First-principles data

crystal  space group  case  method  remark  result  expt.
hexagonal Sc<sub>2</sub>AsTe(11-20) surface  #194  5.9 Å thick  HSE12  -  average DOS within approximately ±0.4 eV of the Fermi level 0.356 states/eV per atom  -
orthorhombic Ti<sub>3</sub>Pd<sub>2</sub>PtGe<sub>2</sub>Si  #38  -  MS2  doubtful: it includes the strain energy of another functional's geometry  Ti<sub>3</sub>Pd<sub>3</sub>Ge<sub>2</sub>Si–Ti<sub>3</sub>Pt<sub>3</sub>Ge<sub>2</sub>Si mixing energy (P-62m endmembers as reference) -4.391 meV per atom  -
orthorhombic Sn<sub>2</sub>SbSe<sub>4</sub>(100) surface  #43  3.5 Å thick  r²SCAN+rVV10  -  average DOS within approximately ±0.2 eV of the Fermi level 0.378 states/eV per atom  -
orthorhombic HMnOCl  #36  Fe incorporated on the Mn sublattice, substituted fraction x = 1/8  r²SCAN  -  net magnetic moment of the simulation cell (spin only) 1 μ_B; maximum local spin moment 4.380 μ_B  -
orthorhombic Fe<sub>2</sub>PdAl<sub>2</sub>B<sub>2</sub>  #65  neutral missing B atom, relative to the pure elements, supercell of 35 atoms  r²SCAN  doubtful: it includes the strain energy of another functional's geometry  E<sub>form</sub> 0.8 eV  -
hexagonal Ni<sub>2</sub>PTe<sub>2</sub>  #194  2D sheet, 1-layer  r²SCAN+rVV10  doubtful  electron work function 4.5 eV  -
Ni2Ag2In5Bi  P3m1  (11-20) surface, 9.0 Å film  LDA  -  average DOS within approximately ±0.2 eV of the Fermi level 0.466 states/eV per atom  -
tetragonal CaFe<sub>2</sub>Si<sub>2</sub>  #139  -  PBEsol  -  calculated band gap 0.0 eV  -
tetragonal Ca<sub>2</sub>Ni<sub>4</sub>InSi<sub>3</sub>  #115  -  HSE06  -  average DOS within approximately ±0.4 eV of the Fermi level 0.424 states/eV per atom  -
CaSn2Se3  C2/m  -  HISS  doubtful  electron effective mass m* 0.18 m₀  -
rhombohedral Ag<sub>2</sub>RuBr<sub>6</sub>  #148  2D sheet, 2-layer  rVV10  -  maximum local spin moment 1.082 μ_B  -
tetragonal MgHgSe<sub>2</sub>  #122  -  HSE06  -  calculated largest E<sub>g</sub> near the Fermi energy 1.665 eV; calculated electronic gap between occupied and empty levels 1.665 eV  -
orthorhombic ZnAlNO(100) surface  #29  13.7 Å thick  r²SCAN+D3(BJ)-ATM  -  specific surface energy 1.9 J m⁻²  -
Ba₂NbIrO₆  Fm3̄m, No. 225  Rb_{Ba}, 1-in-6 replacement  PBEsol  -  calculated largest E<sub>g</sub> near the Fermi energy 1.204 eV; calculated electronic gap between occupied and empty levels 0.000 eV  -
V2ReMoS8  Pmm2  neutral S vacancy (next to 2 Mo and 1 V), 24-atom cell  PBEsol+DMFT  -  maximum long-time d-shell magnetic moment in the paramagnetic phase 0.432 μ_B; maximum short-time (τ = 0) d-shell moment 1.843 μ_B  -
monoclinic SbAsO<sub>3</sub>  #14  2D sheet, 2-layer  HSE06+D3  -  calculated lowest direct bandgap 5.028 eV  -
orthorhombic CaLa<sub>5</sub>Au<sub>6</sub>(001) surface  #71  15.7 Å thick  HSE06  -  calculated band gap 0.0 eV  -
URh₂Ge₂  P4/nmm, no. 129  -  HSE06  not the ground state  calculated band gap 0.0 eV  URh2Ge2 (phase not stated): band gap 0 eV (a metal, no gap)
trigonal NbW<sub>3</sub>S<sub>5</sub>Te<sub>3</sub>  #156  -  HSE06  -  average DOS within approximately ±0.4 eV of the Fermi level 0.228 states/eV per atom  -
tetragonal RuGeSi(001) surface  #129  10.7 Å thick  r²SCAN-L  doubtful  average DOS within approximately ±0.2 eV of the Fermi level 0.335 states/eV per atom  -
tetragonal NpAsS(100) surface  #129  9.5 Å thick  LDA  -  specific surface energy 1.4 J m⁻²  -
monoclinic Hf<sub>2</sub>Ti<sub>3</sub>Ge<sub>4</sub>(100) surface  #14  12.9 Å thick  r²SCAN  -  specific surface energy 1.7 J m⁻²  -
tetragonal Sr<sub>2</sub>Au<sub>4</sub>GaAl<sub>3</sub>  #115  neutral missing Sr atom, relative to the pure elements, supercell of 30 atoms  r²SCAN  -  E<sub>form</sub> 3.4 eV  -
tetragonal ZrPt<sub>7</sub>Si<sub>2</sub>  #139  -  MACE-MPA-0 (machine-learned potential)  -  VRH shear modulus G 73.22 GPa; VRH-averaged elastic modulus E 197.3 GPa; single-crystal elastic constant C11 299.8 GPa; single-crystal elastic constant C12 185.1 GPa; single-crystal elastic constant C13 159.9 GPa; single-crystal elastic constant C33 325.6 GPa  -
hexagonal LaCd<sub>3</sub>  #194  -  PBEsol  -  atomic volume 25 Å³/atom  -
triclinic GeSi<sub>13</sub>  #1  neutral missing Si atom (site 3 of 7), periodic cell with 42 atoms  r²SCAN  -  average displacement of first-nearest-neighbor atoms away from the defect site -0.249 Å; largest displacement of a host atom 0.383 Å  -
LaLuO3  P3m1  (11-20) surface, 5.6 Å film  r²SCAN  -  specific surface energy 1.3 J m⁻²  -
Si7C  I-42m  (100) surface, 7.8 Å film  HSE06  -  calculated lowest direct bandgap 0.210 eV  -
monoclinic K<sub>3</sub>LaF<sub>6</sub>  #12  -  HSE06  -  shortest interatomic distance 2.324 Å  -
rhombohedral InGa<sub>4</sub>AsSb<sub>4</sub>(11-20) surface  #160  6.5 Å thick  LDA  doubtful: it includes the strain energy of another functional's geometry  specific surface energy 0.6 J m⁻²  -
orthorhombic Nb<sub>4</sub>Ir<sub>3</sub>Rh  #47  neutral missing Ir atom (next to 4 Ir and 8 Nb), relative to the pure elements, supercell of 32 atoms  PBEsol  -  E<sub>form</sub> 3.3 eV  -
TiRu<sub>2</sub>Ge  -  slab model of the (110) surface, ~8 Å thick  PBEsol  -  a-axis length 4.252 Å; cell length b 6.013 Å; mean distance to the closest neighbouring atom 2.538 Å; thickness between the outermost atoms 6.587 Å  -